At the DFT-PBEsol level, tetragonal PdS shows an E_f of -0.44 eV per atom. Experiment gives it a formation enthalpy of -75 kJ/mol. According to rev-vdW-DF2, ZrI3 (space group Pmmn) has an E_f of -0.96 eV per atom. In the lab, ZrI3 (phase not stated) shows a formation enthalpy of -397.48 kJ/mol (298 K). At the rVV10 level, KYbSiS4 (space group P21) shows an E_f of -1.32 eV per atom. According to r²SCAN-L, millerite (NiS) has an E_f of -0.42 eV per atom. Measurements on it find a formation enthalpy of -82 kJ/mol (millerite, 298.15 K).